DFT results

monoclinic Re$_{5}$RuB$_{2}$ [Cm]; r2SCAN; formation energy per atom: -0.21 eV per atom
Sr2NiReO6 [I4/m]; r2SCAN; formation energy per atom: -2.33 eV per atom
trigonal Cr$_{2}$ZrO$_{8}$ [P-3m1], spin-unpolarized; r²SCAN+rVV10; formation energy per atom: -2.29 eV per atom
Mn6SiBC2 [Amm2]; r2SCAN; formation energy per atom: -0.20 eV per atom